We ran r2SCAN on an O atom (bonded to 1 In and 3 Ga; 3.20 Å from the defect) at interstitial H (charge -1; as a hydroxyl; nearest metals Ga at 2.4 Å, Ga at 2.7 Å, In at 2.8 Å, In at 3.0 Å and Ga at 3.1 Å) in amorphous mixed oxide of indium, gallium and zinc in the atomic proportions 1:4:1 (remark: not checked against measurements; a learned potential made the glass; metals trap two of the electrons, and in HSE06 such forms are almost never as stable as charge +1; without the cell's charged background, about 0.2 eV higher per unit of positive charge; with the core hole its sign may differ) and found that its initial-state ΔBE(O 1s) vs. the O mean in the defect-free film is 0.52 eV and its ΔEB(O 1s, initial state) with respect to the same site in the defect-free cell is 0.02 eV.
When an In atom (bonded to 5 O; 2.53 Å from the defect) at interstitial H (charge +1; as a hydroxyl; nearest metals Ga at 2.4 Å, In at 2.5 Å, In at 2.8 Å, In at 2.9 Å and In at 3.0 Å) in amorphous In-Ga-Zn oxide (In:Ga:Zn = 3:2:1) is calculated with r2SCAN (remark: not checked against measurements; a learned potential made the glass; without the cell's charged background, about 0.2 eV higher per unit of positive charge; with the core hole its sign may differ), the initial-state ΔBE(In 1s) vs. the In mean in the defect-free film is 0.35 eV and the ΔEB(In 1s, initial state) with respect to the same site in the defect-free cell is 0.46 eV.
When the band of the antisymmetric W-F stretch of F bonded to Ru and W (the higher in wavenumber of 2 such; one mode per cell) at the reacting site before the step WF5* → WF4* + F* (earlier: WF6 dissociates at its bond to F) on clean Ru(0001) surface (supercell cross-section 1.0 nm²) is calculated with rev-vdW-DF2 (remark: not checked against measurements), the IR intensity per cell with the field normal to the surface is 0.0 km/mol.
We ran optB88-vdW on rev-vdW-DF2 geometries on an ordered monolayer of the phosphonic acid C8H19O3P (R-PO(OH)2 → RPO3H* + H*, R = octyl, H* on a surface anion) on clean hexagonal La2O3(0001) (packing density 3.74 molecules/nm², 2 per supercell) (remark: not checked against measurements; protons moved, so the layer isn't quite the equation's product; includes a rearrangement of the surface) and found that its monolayer formation energy per molecule from the uncoated substrate and the vapor (negative values favorable) is -4.49 eV.